When a tin dopant on a tellurium site in zinc-blende cadmium(II) telluride (#216) is calculated with DD-RSH-CAM (remark: spin-orbit coupling matters here, and is left out; a charge may not be stable), the transition level above valence band (+4/+2) is 0.23 eV, the transition level below conduction band (+4/+2) is 1.73 eV, the transition level above valence band (-1/-2) is 1.72 eV and the transition level below conduction band (-1/-2) is 0.25 eV.